HSE06 hybrid DFT predicts that a P-for-Te substitution (site 2 of 3) in Sc₃SiTe₂ (space group C2/m, #12) (site fraction 1/12) has an electronic density of states near the Fermi level (within about 0.4 eV) of 0.291 states/eV per atom.

PET-MAD-S 1.6 (machine-learned potential) predicts that Sc₄CS₃ (space group Cmmm, #65) has a V/N of 17 Å3/atom.

mBEEF predicts that a sheet of HfTiS₄ has an EA of 5.9 eV.

HSE12s+SOC gives a Pt-for-Ta substitution in 1T-TaS₂ (site fraction 1/9) an electronic density of states near the Fermi level (within about 0.4 eV) of 0.364 states/eV per atom.

r2SCAN meta-GGA gives an Au-for-Ag substitution in LaAg₄Zn (space group F-43m, #216) (site fraction 1/16) an electronic density of states near the Fermi level (within about 0.4 eV) of 0.443 states/eV per atom.

r2SCAN+rVV10 gives Ti₃B₄ (space group Immm, #71) a computed VBM–CBM gap of 0.0 eV.

DFT-LDA gives a S-for-Te substitution in a sheet of ScTeI (site fraction 1/12) (remark: doubtful) an IP of 5.5 eV.

HSE06 hybrid DFT predicts that orthorhombic LaYO₃ has a computed largest gap near E_F of 6.329 eV and a computed highest occupied to lowest unoccupied eigenvalue gap of 6.329 eV.

TASK predicts that Ta substituting for Nb in Nb2O3 (space group C2/c) (25% Ta) has an electronic density of states near the Fermi level (within about 0.4 eV) of 0.215 states/eV per atom.

DFT (PBEsol) gives LaYSbO₂ (space group I4mm, #107) an electronic density of states near the Fermi level (within about 0.2 eV) of 0.154 states/eV per atom.

revTPSS predicts that a neutral Te vacancy (site 3 of 7) in Cd6HgTe7 (space group R3m) (42-atom cell, from the pure elements) (remark: doubtful: it includes the strain energy of another functional's geometry) has an energy of formation of 2.6 eV.

DFT-LDA predicts that a neutral vacant H site (site 2 of 3) in LiYB₄H₁₆ (space group P-42m, #111) (vs. pure elements, 44 atoms/cell) (remark: doubtful: it includes the strain energy of another functional's geometry) has an energy of formation of 2.2 eV.

r2SCAN meta-GGA gives WCr₃(110) surface (space group Fm-3m, #225) (4.1 Å thin film) an electronic density of states near the Fermi level (within about 0.2 eV) of 1.146 states/eV per atom.

v2-sregTM gives VIr₂(001) surface (space group I4₁/amd, #141) (5.8 Å thin film) a magnetization M of 0.0 μ_B/atom.

DFT (PBEsol) predicts that the (100) surface of BaCoAuP (space group P4/nmm) (3.8 Å film) has a magnetization M of 0.0 μ_B/atom.

rev-vdW-DF2 predicts that a sheet of PbSnTe₂ (space group Amm2, #38) (thickness 1 layer) (remark: doubtful) has an EA of 3.4 eV.

DFT (PBEsol) predicts that the (110) surface of Rb2IrO2F4 (space group C2/m) (15.5 Å film) has a magnetization M of 0.1 μ_B/atom.

HISS predicts that KMnSbI6 (space group P312) has a computed VBM–CBM gap of 3.3 eV.

DFT-LDA predicts that ScRh₆Ga₅ (space group Cmmm, #65) has a computed VBM–CBM gap of 0.0 eV.

MGGAC predicts that ScFeC2 (space group P4/nmm) has an electronic density of states near the Fermi level (within about 0.2 eV) of 0.413 states/eV per atom, a DOS spin polarization near E_F of -21.80 % and a maximum local spin moment of 2.260 Bohr magnetons.

PET-OMat-S+D3(BJ) (machine-learned potential) gives Ti₃Br₅Cl (space group Cm, #8) an E_form of -1.5 eV per atom.

r2SCAN meta-GGA gives a neutral vacant Zn site in CaCuZnAl (space group R3m, #160) (supercell size: 32 atoms) an electronic density of states near the Fermi level (within about 0.4 eV) of 0.391 states/eV per atom.

vdW-DF-C09 predicts that a Cd-for-Au substitution in LaYAuSi₃ (space group Fmmm, #69) (site fraction 1/4) (remark: doubtful: it includes the strain energy of another functional's geometry) has an energy of substitution of 1.6 eV.

OFR2 gives a W-for-Si substitution (site 1 of 3) in HP2-SiS₂ (site fraction 1/12) a total spin moment m_s of the cell of 2.001 Bohr magnetons and a maximum local spin moment of 1.303 Bohr magnetons.